First-principles data

An In atom (bonded to 5 O; to 6 O without the defect; 2.59 Å from the defect) at an O vacancy (charge +2; the missing O was bonded to 4 In; nearest metals In at 2.3 Å, In at 2.4 Å, In at 2.5 Å, In at 2.6 Å and Ga at 3.5 Å) in amorphous In-Ga-Zn oxide (In:Ga:Zn = 3:1:2) was studied in r2SCAN (remark: not checked against measurements; a learned potential made the glass; without the cell's charged background, about 0.2 eV higher per unit of positive charge; with the core hole its sign may differ), where its In 1s binding energy shift in the initial-state approximation, relative to the In mean in the pristine film equals 0.49 eV and its initial-state In 1s core-level binding energy shift relative to the same atom in the defect-free structure equals 0.48 eV.